First-principles data

When Sn$_{3}$Ge$_{3}$Si$_{6}$N$_{16}$ in P1, No. 1 (-1.5% equibiaxial strain in (010)) is calculated with HSE06@PBE, the calculated band gap is 4.14 eV.
We ran DFT (PBEsol) on TiCrS$_{2}$ in P$\bar{3}$m1, No. 164 and found that its density of states within about 0.2 eV of the Fermi level is 0.788 states/eV per atom, its mean Fermi velocity is 2.926 10⁵ m/s, its spin polarisation near the Fermi level is -10.72 % and its largest spin moment on one atom is 3.069 μB.